DFT results

When Mg4Pt3(0001) (space group R-3m, rhombohedral) (14.1-Å-thick slab) is calculated with r²SCAN+SOC (remark: doubtful), the density of states within about 0.2 eV of the Fermi level is 0.342 states/eV per atom.

When Cs2F6Tc(11-20) (space group P-3m1, trigonal) (12.4-Å-thick slab) is calculated with DFT (PBEsol) (remark: doubtful: the average over energy may be far from the value at the Fermi level itself, and can even change the other way), the density of states within about 0.2 eV of the Fermi level is 1.828 states/eV per atom.

We ran optB88-vdW on the (11-20) surface of Hf6InN (space group R-3) (12.6 Å film) and found that its density of states within about 0.2 eV of the Fermi level is 0.953 states/eV per atom.

When IrMg4PtSi2(11-20) (space group P-6m2, hexagonal) (10.5-Å-thick slab) is calculated with DFT (PBEsol), the density of states within about 0.2 eV of the Fermi level is 0.288 states/eV per atom.